Calculations on V_O with added S near the a-SiO2/a-InGaZnO4 interface (in the amorphous InGaZnO4, 1.3 Å away from interface 1) with TASK (remark: one site in one model; shallow levels aren't counted; includes a wider rearrangement of the stack) yield a thermodynamically stable charge state with EF at the valence band maximum of amorphous InGaZnO4 of 4 e and a charge state of lowest formation energy at the conduction band minimum of amorphous InGaZnO4 of 0.00 e. Calculations on an O vacancy with added NH near the interface of amorphous Al2O3 on amorphous InGaZnO4 (0.2 Å into the amorphous InGaZnO4 from interface 1) with HISS (remark: one site in one model; shallow levels aren't counted; the passivant doesn't stay bonded at the defect; includes a wider rearrangement of the stack) yield a thermodynamically stable charge state with EF at the valence band maximum of amorphous InGaZnO4 of 4 e and a charge state of lowest formation energy at the conduction band minimum of amorphous InGaZnO4 of 0.00 e.